Simulation summary

Q: What does r2SCAN+U give for PdF2-type nickelous fluoride (Pa-3)?
A: The rigidity modulus is 62.0 GPa, the modulus of elasticity is 162 GPa, the Poisson coefficient is 0.31, the theoretical density is 5.28 g/cm³, the incompressibility K is 140 GPa and the universal anisotropy index (5G_V/GR + KV/KR − 6) is 0.05.
Experiment gives NiF2 (P42/mnm) a density of 4.814 g/cm³ (298 K, X-ray lattice constants) and a bulk modulus of 120.7 GPa (adiabatic). Experiment gives NiF2 (rutile, P42/mnm) a shear modulus of 45.9 GPa (300 K, Hill average from single-crystal elastic constants, ultrasonic pulse) and a Poisson's ratio of 0.331 (300 K, Hill average from single-crystal elastic constants, ultrasonic pulse).

Q: What does r²SCAN give for Hf2Ir3Si (R-3m)?
A: The rigidity modulus is 118 GPa, the modulus of elasticity is 306 GPa, the Poisson coefficient is 0.30, the theoretical density is 16.7 g/cm³, the incompressibility K is 252 GPa and the universal anisotropy index (5G_V/GR + KV/KR − 6) is 0.56.